First-principles data

1. PdAs2 [Pa-3]: r2SCAN calculated band gap 0.00 eV
2. ScHf [P-6m2]: r2SCAN calculated band gap 0.00 eV
3. CaBe2As2 [P-3m1]: HSE06 calculated band gap 1.26 eV
4. La3Sb5O12 [I-43m]: r2SCAN calculated band gap 3.65 eV
5. CaGa2Sb2O7 [R32]: HSE06 calculated band gap 4.26 eV
6. pyrochlore lanthanum zirconate, start: r²SCAN: GW (G0W0@r2SCAN) calculated band gap 6.02 eV
7. Zn3Al2S6 [C2]: G0W0 with spin-orbit coupling calculated band gap 4.31 eV
8. Nb3AlC2 [P63/mmc]: r2SCAN calculated band gap 0.00 eV